DFT results

[ωB97X-D3(BJ)] transition state for conversion of TiI4 and HCOOH into Ti(HCOO)I3 and HI by homogeneous vapor-phase protonolysis, singlet pathway: H-I distance (forming bond) = 1.68 Å, H–I Mayer bond order (forming bond) = 0.81
[DFT-PBEsol] H/Si(111) (H-capped everywhere but the reacting site), band of the scissor of PH2 bonded to Si (one mode per cell) at the reacting site after the step PH3(g) → PH2* + H* (at two neighbouring top atoms (bare Si and bare Si)), cell area 1.2 nm² (remark: not checked against measurements; the product may have lower forms): infrared band strength per cell for out-of-plane polarisation = 2.1 km/mol
[ωB97M-V/SMD//B3LYP-D4] aqueous-phase hydrolysis of the Si-Ge linkage by water in the SiH(GeH3)2-GeH3 cluster representing SiGe, 3 additional explicit water molecules, pure water, associative mechanism (remark: this method missed its lab check): G_rel of the reactant complex (RC) at 25 °C, with the infinitely separated reactants set to zero = 20.8 kJ mol⁻¹, G_rel of the 1st intermediate (adduct, T = 25 °C, referenced to separated reactants) = 119.6 kJ mol⁻¹, relative Gibbs energy ΔG of INT2 (bond cleaved, incoming group bound to the central atom, 25 °C, separated reactants as zero) = 104.7 kJ mol⁻¹, G(TS3, 2 H transfers) − ΣG(isolated reactants) at 25 °C = 111.6 kJ mol⁻¹, ΔG(separated reactants → product complex) at 25 °C = -24.4 kJ mol⁻¹
[DFT-r2SCAN] InGaZnO4 (amorphous, quench rate = 3 K/ps), O atom (bonded to 2 In, 1 Ga and 1 Zn; 3.67 Å from the defect) at an O vacancy holding one H (charge -1; as H on metal; the missing O was bonded to 2 In and 1 Zn; nearest metals In at 1.8 Å, In at 1.8 Å, Zn at 2.0 Å, Ga at 3.0 Å and Ga at 3.4 Å) (remark: not checked against measurements; a learned potential made the glass; metals trap two of the electrons, and in HSE06 such forms are almost never as stable as charge +1; without the cell's charged background, about 0.2 eV higher per unit of positive charge; with the core hole its sign may differ): initial-state oxygen 1s core-electron binding energy minus its mean value in the film without defects = 0.19 eV, initial-state O 1s core-level shift (CLS) from the same atom's binding energy in the pristine structure = 0.19 eV
[ωB97M-V/SMD//B3LYP-D4] In–O bond-breaking reaction between OH⁻ and In(OH)2(H2O)-OSi(OH)3 (indium silicate in the cluster approximation) under aqueous conditions, hydrolysis in 1 M etchant with 3 extra explicit solvent waters (remark: this method missed its lab check; the change with temperature is unreliable; the metal has fewer neighbors than in many solids, so may react far more easily than its film; the metal may hold too few waters; ωB97M-V's barriers on metals are below measured ones; forms with a further bridge, which can be much lower, were left out): Gibbs energy of activation at 80 °C taken as the largest increase from the reactants or any preceding minimum = 24.7 kJ mol⁻¹, common logarithm of the transition-state theory (TST) rate per bond per second in 1 molar etchant at 80 °C = 9.2
[optB88-vdW//rev-vdW-DF2] Ta(NH)F* → Ta(NH)* + F* on the N-terminated ε-TaN(10-11) surface (remark: the same calculation in rev-vdW-DF2 missed its lab check): activation barrier relative to the adsorbed reactant = 0.97 eV
[r2SCAN+rVV10] bare TiSi2 (C54) (001), tricarbonyl(trimethylenemethane)ruthenium adsorbed on a full inhibitor layer of bis(dimethylamino)dimethylsilane (bound by SiMe2(NMe2)2 → SiC4H12N* + C2H6N*; 1.3 per nm²), 1.57 nm² supercell (remark: not checked against measurements; includes a rearrangement of the surface; the slab has a lower form): adsorption energy for molecular (undissociated) adsorption, negative if favorable = -1.16 eV
[r2SCAN+rVV10] bare Cu(111), reaction CH3O3S* + H2 → MeSO3H + H* at a full inhibitor layer of methanesulfonic acid (bound by MeSO3H → CH3SO3* + ½ H2; 5.4 per nm²), 1.48 nm² cell (remark: this method missed its lab check on layers' densities and losses): transition-state energy relative to the adsorbed state = 0.62 eV, saddle-point energy relative to the isolated reactants = 0.61 eV, ΔE, separated reactants → adsorbed products = -0.34 eV, ΔEr for non-interacting reactants going to non-interacting products = 0.74 eV, by-product desorption energy = 1.08 eV
[DFT-r2SCAN] bcc Nb Σ57 (558)[1-10] symmetric tilt grain boundary (remark: may depend on the cell's size): largest cavity radius, center to nearest nucleus = 2.12 Å
[ωB97X-D3(BJ)] GeCl4 + SiHCl3 → GeCl3SiCl3 + HCl (silylation, gas phase): entropy of activation at 298 K and 1 bar (singlet pathway, from separated reactants) = -153.4 J/(mol K), zero-point energy correction to the activation enthalpy from separated reactants (singlet pathway) = -7.3 kJ mol⁻¹
[r2SCAN on r2SCAN+rVV10 geometries] β-Si3N4(0001) with 6.0 F and 6.0 NH per nm², surface N atom (bonded to 2 Si, and to F of the adsorbate; 2.8 Å below the adsorbate-free surface's top heavy atom) beside reacted F2 (split into F (on N) and F (on Si)), coverage 0.67 per nm² (remark: other products may be lower; less sure, as electrons probably drifted into a level that the hole pulls down): Bader atomic charge q(N) in the core-hole final state, hole charge counted = -0.97 e
[DFT-r2SCAN] w-AlN, Co(i): distance between Co and its nearest neighbor N in the +3 charge state = 2.03 Å, distance between Co and its nearest neighbor N in the +1 charge state = 2.06 Å, distance between Co and its nearest neighbor N in the 0 charge state = 1.88 Å, distance between Co and its nearest neighbor N in the -1 charge state = 1.95 Å